First-principles data

DD-r2SCAN run on zinc blende ZnSe, Se vacancy, overall spin moment 0 μB when the defect charge is +2, 1 μB when it is +1 (remark: one charge is never the lowest (negative U); such values missed their lab check) finished: reorganization energy in charge state +2, from the optimized geometry of charge state +1 = 1.10 eV
DFT-r2SCAN run on diamond (C), substitutional Ti, overall spin moment 0 μB when the defect charge is 0, 1 μB when it is -1 (remark: such values missed their lab check) finished: reorganization energy in charge state 0, from the optimized geometry of charge state -1 = 0.10 eV, dimensionless Huang–Rhys coupling constant S for the defect relaxing in charge state 0 from its charge -1 geometry = 2.8, effective phonon frequency ħΩ for charge state 0 in the 0/-1 configuration coordinate diagram = 36 meV, reorganization energy in charge state -1, from the optimized geometry of charge state 0 = 0.67 eV, dimensionless Huang–Rhys coupling constant S for the defect relaxing in charge state -1 from its charge 0 geometry = 21, effective phonon frequency ħΩ for charge state -1 in the 0/-1 configuration coordinate diagram = 31 meV
HISS run on quartz (SiO2) (P3221), S substitutional on O neighboring a H interstitial defect, net magnetization 1 μB (q = 0), 0 μB (q = -1), metastable geometry for q = 0 (remark: one charge is never the lowest (negative U); such values missed their lab check) finished: reorganization energy in charge state 0, from the optimized geometry of charge state -1 = 1.49 eV, reorganization energy in charge state -1, from the optimized geometry of charge state 0 = 1.32 eV
HISS run on monoclinic HfO2, C substitutional on O neighboring a Si substitutional on Hf, O site type: 4 × Hf at mean 2.20 Å, spin polarization 0 μB at q = 0 and 1 μB at q = -1 (remark: it has rearranged away from the named sites; one charge is never the lowest (negative U); a lower electronic state was found; from an extrapolated curve; such values missed their lab check) finished: reorganization energy in charge state -1, from the optimized geometry of charge state 0 = 3.17 eV
r2SCAN with HSE06 band edges run on α-Al2O3 (R-3c), P interstitial defect (remark: a lower state may be missing; an unsure finite-size correction) finished: relaxation energy for electron capture in charge state +4 = 2.06 eV, average vibrational quantum for electron capture by a centre of charge +4 = 93 meV, Huang–Rhys factor (lower bound) for electron capture in the +4 charge state = 22.2, classical activation energy for non-radiative electron capture by a centre of charge +4 = 1.70 eV
DD-r2SCAN run on monoclinic ZrO2 (P21/c), Ba on Zr's site, net spin 1 μB at charge -1 and 0 μB at charge -2 (remark: one charge is never the lowest (negative U); such values missed their lab check) finished: reorganization energy in charge state -1, from the optimized geometry of charge state -2 = 1.30 eV, dimensionless Huang–Rhys coupling constant S for the defect relaxing in charge state -1 from its charge -2 geometry = 43, effective phonon frequency ħΩ for charge state -1 in the -1/-2 configuration coordinate diagram = 26 meV, reorganization energy in charge state -2, from the optimized geometry of charge state -1 = 1.67 eV, dimensionless Huang–Rhys coupling constant S for the defect relaxing in charge state -2 from its charge -1 geometry = 56, effective phonon frequency ħΩ for charge state -2 in the -1/-2 configuration coordinate diagram = 26 meV
HISS run on MgO (Fm-3m), Au on Mg's site, net spin 0 μB at charge +3 and 1 μB at charge +2 (remark: such values missed their lab check) finished: reorganization energy in charge state +3, from the optimized geometry of charge state +2 = 1.65 eV, dimensionless Huang–Rhys coupling constant S for the defect relaxing in charge state +3 from its charge +2 geometry = 22, effective phonon frequency ħΩ for charge state +3 in the +3/+2 configuration coordinate diagram = 73 meV, reorganization energy in charge state +2, from the optimized geometry of charge state +3 = 1.77 eV, dimensionless Huang–Rhys coupling constant S for the defect relaxing in charge state +2 from its charge +3 geometry = 26, effective phonon frequency ħΩ for charge state +2 in the +3/+2 configuration coordinate diagram = 65 meV
HISS run on tetragonal SrTiO3, Ti vacancy, net magnetization 0 μB (q = 0), 1 μB (q = -1), metastable geometry for q = 0 (remark: a lower electronic state was found; one charge is never the lowest (negative U); depends on the cell's size; may include a distortion of the host itself; such values missed their lab check) finished: reorganization energy in charge state 0, from the optimized geometry of charge state -1 = 1.28 eV, dimensionless Huang–Rhys coupling constant S for the defect relaxing in charge state 0 from its charge -1 geometry = 48, effective phonon frequency ħΩ for charge state 0 in the 0/-1 configuration coordinate diagram = 22 meV, reorganization energy in charge state -1, from the optimized geometry of charge state 0 = 1.60 eV, dimensionless Huang–Rhys coupling constant S for the defect relaxing in charge state -1 from its charge 0 geometry = 50, effective phonon frequency ħΩ for charge state -1 in the 0/-1 configuration coordinate diagram = 27 meV
HISS run on diamond-cubic Ge (Fd-3m), vacancy of Ge next to interstitial H, net spin 1 μB at charge -2 and 0 μB at charge -3 (remark: from an extrapolated curve; such values missed their lab check) finished: reorganization energy in charge state -2, from the optimized geometry of charge state -3 = 0.15 eV, dimensionless Huang–Rhys coupling constant S for the defect relaxing in charge state -2 from its charge -3 geometry = 12
DD-r2SCAN run on rhombohedral LaAlO3 (R-3c), Ca substitutional on La, overall spin moment 1 μB when the defect charge is 0, 0 μB when it is -1 (remark: from an extrapolated curve; such values missed their lab check) finished: reorganization energy in charge state 0, from the optimized geometry of charge state -1 = 0.93 eV, dimensionless Huang–Rhys coupling constant S for the defect relaxing in charge state 0 from its charge -1 geometry = 28
DD-r2SCAN run on zinc blende GaAs (F-43m), Fe substitutional on Ga, overall spin moment 5 μB when the defect charge is 0, 4 μB when it is -1 (remark: such values missed their lab check) finished: reorganization energy in charge state 0, from the optimized geometry of charge state -1 = 0.07 eV, dimensionless Huang–Rhys coupling constant S for the defect relaxing in charge state 0 from its charge -1 geometry = 3.3, effective phonon frequency ħΩ for charge state 0 in the 0/-1 configuration coordinate diagram = 20 meV, reorganization energy in charge state -1, from the optimized geometry of charge state 0 = 0.08 eV, dimensionless Huang–Rhys coupling constant S for the defect relaxing in charge state -1 from its charge 0 geometry = 3.3, effective phonon frequency ħΩ for charge state -1 in the 0/-1 configuration coordinate diagram = 21 meV
DFT-r2SCAN run on cubic Y2O3 (Ia-3), Fe on Y's site, on the Y site with 6 O neighbours at a mean 2.28 Å, net spin 4 μB at charge +1 and 5 μB at charge 0 (remark: from an extrapolated curve; such values missed their lab check) finished: reorganization energy in charge state +1, from the optimized geometry of charge state 0 = 1.04 eV, dimensionless Huang–Rhys coupling constant S for the defect relaxing in charge state +1 from its charge 0 geometry = 24